{"formula": "LaScTe3", "sg": "P3m1", "xc": "PBE+D3(BJ)", "atomic volume [Å^3/atom]": 37.9}
{"formula": "Au₆CdZrSe₆", "sg": "R3", "case": "(0001) biaxial strain, ε = -0.75%", "xc": "PBEsol", "atomic volume [Å^3/atom]": 23.9}
{"formula": "CoPd", "sg": "Cmmm", "xc": "EAM (force field)", "atomic volume [Å^3/atom]": 13.2}
{"formula": "CdFeO₂", "sg": "P4/mmm", "case": "under 4.5 GPa pressure", "xc": "PBEsol", "atomic volume [Å^3/atom]": 11.1}